Calculated properties

| crystal | symmetry | case | functional | result | experimental value |
|---|---|---|---|---|---|
| cubic double perovskite OsScBa2O6 | - | - | r²SCAN | crystallographic density D_x 7.41 g/cm^3; formation energy with respect to competing phases -121 meV atom⁻¹; energy of cohesion 6.12 eV per atom | - |
| monoclinic Sn2Cr | C2/c, no. 15 | no spin | GGA-PBE | crystallographic density D_x 8.18 g/cm^3; energy of cohesion 3.33 eV per atom; DOS at E_F 0.97 per eV per atom | - |
| tetragonal ZnSrSb2 | P4/nmm, no. 129 | - | r2SCAN+rVV10 | crystallographic density D_x 6.00 g/cm^3; energy of cohesion 2.99 eV per atom; DOS at E_F 0.126 per eV per atom | - |
| ferroelectric RbH2PO4 | Fdd2 | - | r²SCAN | crystallographic density D_x 2.85 g/cm^3; formation energy with respect to competing phases -22 meV atom⁻¹; energy of cohesion 4.48 eV per atom | RbH2PO4 (tetragonal, I-42d): density 2.8 g/cm³ (single crystal, 298 K) |